Simulation summary

Ti4AlGeN2 in P-6m2, (11-20) surface, 7.4 Å film; HSE (remark: doubtful: it includes the strain energy of another functional's geometry); surface energy: 2.17 J/m²
AsGa2In2P3 in Pm, No. 6, germanium incorporated on the indium sublattice (site 1 of 4), 1 of 8 replaced; HSE; calculated largest spacing between adjacent energy levels near the Fermi level: 0.446 eV; calculated occupied-unoccupied gap: 0.000 eV
Au2SnSrZn in I-4m2, No. 119; r²SCAN; unit cell dimension a: 4.435 Å; unit cell dimension c: 11.79 Å
(110)-oriented cubic BiRb3 surface in Fm-3m, No. 225, t_film = 15.8 Å; HSE; ionisation energy: 2.68 eV